DFT results

compound & symmetry & system & theory & remark & result \\
\hline
phenakite-type FLiBe(10-11) surface & - & Be-terminated, with Li beneath & r²SCAN & - & E − E_VBM of occupied surface states 0.80 eV; mean tensile surface stress (τ11 + τ22)/2 -0.2 N/m \\
alpha-alumina & R-3c & Ge_{Al}–O_{i} center & r²SCAN & - & Eb (Ge_{Al} (q = +1) + O_{i} (q = +1) -> (Ge_{Al}-O_{i}) (q = +2), > 0 is attractive) -0.35 eV; Eb (Ge_{Al} (q = +1) + O_{i} (q = 0) -> (Ge_{Al}-O_{i}) (q = +1), > 0 is attractive) -0.14 eV; Eb (Ge_{Al} (q = +1) + O_{i} (q = -2) -> (Ge_{Al}-O_{i}) (q = -1), > 0 is attractive) 0.97 eV; Eb (Ge_{Al} (q = -1) + O_{i} (q = -2) -> (Ge_{Al}-O_{i}) (q = -3), > 0 is attractive) 0.08 eV \\
tetragonal In2SnTe(101) surface & I-42d & terminated by a half layer of In, with Te beneath, from the bulk band edges & r2SCAN+rVV10 & - & E_vac − E_VBM 4.67 eV \\
tetragonal BaMgBiF & P4/nmm & Ba_{Mg}, in the growth that favours it most & r2SCAN+rVV10 with HSE06 band edges & - & formation energy at the VBM for charge state 0 2.30 eV; formation energy at the VBM for charge state -1 4.10 eV; formation energy at the VBM for charge state -2 6.26 eV \\
orthorhombic CaYCuTeSe2 & Cmcm & Mg_{Y} & HSE & - & E(-/0) - E_VBM 0.03 eV; E_CBM - E(-/0) 1.44 eV \\
hexagonal La3Pd2ZnIn3(11-21) surface & P-62m & terminated by 2 Pd, with 2 La beneath & r²SCAN & - & work function φ 3.25 eV \\
triclinic Sr2Sn(Se4)(OH)6·6H2O(1-10) surface & P-1 & terminated by H (out of OH3), with O, H, Sr, OH2 (out of OH3) and 2 O beneath & r2SCAN+rVV10 & - & H surface-atom displacement along the outward normal, referenced to the slab center -1.05 Å \\
orthorhombic Sn(SCN)F(010) surface & Pnma & terminated by a half layer of Sn(SCN)F, with Sn(SCN)F beneath, from the bulk band edges & r2SCAN+rVV10 & - & E_vac − E_CBM 2.72 eV \\
tetragonal LaOs4B4(001) surface & P42/n & Os2B2-terminated, with La beneath & r²SCAN & - & work function φ 4.09 eV \\
orthorhombic Ag2PO4(111) surface & Fddd & Ag-terminated, with O beneath & r²SCAN & - & E_surf 0.38 J m-2 \\
monoclinic antimony trisulfide & C2/m & S_{Sb}, site 4i at 0.01 0 0.29, in the growth that favours it most & r2SCAN+rVV10 with HSE06 band edges & further charges may be stable & formation energy at the VBM for charge state +1 0.75 eV; formation energy at the VBM for charge state 0 1.47 eV; formation energy at the VBM for charge state -1 2.05 eV \\
orthorhombic TiCu2(110) surface & Cmcm & Cu-terminated, with Ti beneath & r²SCAN & - & E_surf 2.12 J m-2 \\
Pr2Ni2Cd & P4/mbm & (100) surface, ending in half a plane of Cd over Ni & r²SCAN & - & work function φ 3.45 eV \\
AgCuAl$_2$O$_4$ & P$\bar{6}$m2, #187 & erbium incorporated on the silver sublattice & r2SCAN with HSE06 band edges & further charges may be stable & spectral width of the emission at T = 300 K (e⁻ capture, initial q = +2) 0.38 eV \\
orthorhombic PtGeSe(100) surface & Pca21 & GeSe-terminated, with Pt beneath & r²SCAN & - & theoretical surface electronic gap 0.00 eV \\
BeO & P63mc & Ti migration by the interstitial mechanism, wurtzite, charge +4 & HSE & In r2SCAN another form that isn't compact lies up to 0.1 eV below the one that the barrier counts from & migration barrier within the (0 0 1) plane 2.05 eV \\
tetragonal AgCu2SbS4(102) surface & I-42m & AgCu2SbS4-terminated, with AgCu2SbS4 beneath & r²SCAN & - & mean tensile surface stress (τ11 + τ22)/2 0.5 N/m \\
Sr3NiPtO6 & R-3c & (10-11) surface, ending in O over SrNi, from the bulk band edges & HSE & - & E_vac − E_CBM 0.76 eV \\
Cr0.75Nb0.25B2 & P6/mmm & statistically disordered mixed crystal & r²SCAN & - & formation enthalpy -0.43 eV per atom \\
rhombohedral nickel selenide & R-3m & - & r2SCAN+rVV10 & - & relaxation strain of the exfoliated layer 0.2 %; interlayer distance in the bulk crystal 6.07 Å; minimum interlayer atom–atom distance 3.54 Å \\
luzonite-type InGa3N4 & - & N_{Ga} & r2SCAN with HSE06 band edges & - & unpaired-spin count for q = +2 0.00; unpaired-spin count for q = 0 0.00; unpaired-spin count for q = -1 1 \\
rhombohedral CrSn3Se6(10-11) surface & R3 & Se-terminated, with Sn beneath & r2SCAN+rVV10 & - & work function φ 5.59 eV \\
cubic RhSn(110) surface & P213 & Sn-terminated, with RhSn beneath & r²SCAN & - & Sn surface-atom displacement along the outward normal, referenced to the slab center -0.05 Å \\
triclinic CuP10 & P-1 & Va_{P}, site 2i at 0.17 0.13 0.01 & r2SCAN+rVV10 with HSE06 band edges & - & E(-/0) - E_VBM 0.43 eV; E_CBM - E(-/0) 1.24 eV \\
monoclinic ZnSiAsP & Cc & small hole polaron & r²SCAN & no self-trapped carrier was found & energy gain upon self-trapping 0.00 eV \\
cubic ZrCu4Ag & F-43m & dilute limit of Mn doping & r²SCAN & it replaces Ag & ΔH_sol at saturation 0.19 eV; volume change -0.4 Å³ per solute atom; impurity moment μ_imp 4.1 μB \\
AgIn2SbTe2 & Cmc21 & Sb vacancy & DD-RSH-CAM & - & E(-/0) - E_VBM 0.07 eV; E_CBM - E(-/0) 0.48 eV \\
rock-salt titanium carbide & - & dilute Hf_{Ti} & r²SCAN & - & ΔH_sol at saturation 0.45 eV; volume change 5.2 Å³ per solute atom \\
orthorhombic Ti3SnO8 & Immm & Va_{O}, site 4i at 0 0 0.31 & r2SCAN with HSE06 band edges & further charges may be stable; By its imaginary polar vibration the perfect crystal would distort at 0 K, and these numbers are for the undistorted form & zero-phonon line energy E_ZPL for capture of a hole by the defect with charge +1 3.07 eV; structural relaxation energy after a defect of charge +1 captures a hole 0.52 eV; average vibrational quantum for hole capture by a center of charge +1 87 meV; S (Huang–Rhys, lower bound) for h⁺ capture at q = +1 6.0; classical NMP hole-capture barrier (initial charge state +1) 3.11 eV; PL peak position for radiative hole capture by the +1 charge state 2.55 eV \\
orthorhombic strontium bismuth tantalate & Cmc21 & Li_{Sr} & DD-RSH-CAM & - & spectral width of the emission at T = 300 K (e⁻ capture, initial q = 0) 0.75 eV \\
B2 RhGa & Pm-3m & (111) surface, ending in half a plane of Rh over Ga & r²SCAN & - & mean tensile surface stress (τ11 + τ22)/2 2.9 N/m \\
rock-salt rhodium monohydride(110) surface & - & RhH-terminated, with RhH beneath & r²SCAN & - & E_surf 1.73 J m-2 \\